Simulation summary

compound  space group  functional  remark  E_form [eV/atom]
strontium metaantimonate  C2/m  r2SCAN  -  -2.0
Ca₃YZr₂N₆  C2/m  r2SCAN+D3(BJ)  -  -1.7
CuGe  P6₃/mmc  r2SCAN  -  0.1
PtSSe  Pm  r2SCAN+SOC  doubtful: it includes the strain energy of another functional's geometry  -0.4
Sc₂BiS  R3̄m  MACE-MPA-0 (machine-learned potential)  -  -1.2
Y6S3Te5Se  Cm  rev-vdW-DF2  -  -1.7
CrIr₅  Cmmm  r2SCAN  doubtful: it includes the strain energy of another functional's geometry  -0.1
CuInSnTeSe₃  P1  HSE06  -  -0.5
Nb3VCr2Co2  I4mm  PET-OMat-S (machine-learned potential)  -  0.0
ordered HfSe₀.₅S₁.₅  Pm  HSE06+D3(BJ)  -  -1.8
ordered Sn₀.₂₅Ge₀.₇₅  R3̄  MACE-MPA-0 (machine-learned potential)  -  0.1
Y₃Se₂  R3̄c  PET-OMat-S (machine-learned potential)  -  -1.3
SnGe₃STeSe₂  Pm  AM05  -  -0.3
ScMnSi  P4/nmm  PBEsol  -  -0.7
Ga2GeTe  I-42d  r2SCAN  -  -0.2
MoZnInF₆  P312  r2SCAN  -  -2.4